| compound | case | method | remark | k_B T² d ln k_des/dT for molecular desorption at 250 °C [eV] | log10 of the molecular desorption rate constant in s⁻¹ at 150 °C | log10 of the molecular desorption rate constant in s⁻¹ at 250 °C |
|---|---|---|---|---|---|---|
| amorphous HfO2 with 6.7×10¹⁴ OH/cm² | diethylzinc adsorbed on a full inhibitor layer of aniline (bound by aniline + OH* → C6H6N* + H2O; 4.2 per nm²), less one molecule per cell,, 1.19 nm² of surface per supercell | transition-state theory on rev-vdW-DF2//r2SCAN+rVV10 | not checked against measurements; one patch of a glass that a learned potential made; with estimated vibrations | 0.45 | 11.6 | 12.7 |